La₄Bi₂SbN₂ (C2/m, No. 12) | r2SCAN+rVV10 | Bi 6p orbital occupancy per atom 3.6 | Bi 6p-band center vs. EF (occupied states) -1.52 eV | Sb 5s orbital occupancy per atom 1.6 | Sb 5s-band center vs. EF (occupied states) -8.69 eV | Sb 5p orbital occupancy per atom 3.4 | Sb 5p-band center vs. EF (occupied states) -2.07 eV
CoCr₂SeS₃ (Imm2, No. 44) | r²SCAN | Co 3d orbital occupancy per atom 7.4 | occupied Co 3d band center relative to the valence band maximum -2.74 eV | Cr 3d orbital occupancy per atom 4.7 | occupied Cr 3d band center relative to the valence band maximum -2.40 eV | Se 4p orbital occupancy per atom 4.7 | occupied Se 4p band center relative to the valence band maximum -3.11 eV
RbK₅I₆ (C2/m, No. 12) | r2SCAN+rVV10 | Rb 4p orbital occupancy per atom 6.0 | occupied Rb 4p band center relative to the valence band maximum -9.33 eV | K 3p orbital occupancy per atom 6.0 | occupied K 3p band center relative to the valence band maximum -12.27 eV | I 5p orbital occupancy per atom 5.7 | occupied I 5p band center relative to the valence band maximum -0.56 eV
YMg₂Rh₄Sn (R3̄m, No. 166) | r²SCAN | Sn 5p orbital occupancy per atom 2.9 | Sn 5p-band center vs. EF (occupied states) -3.92 eV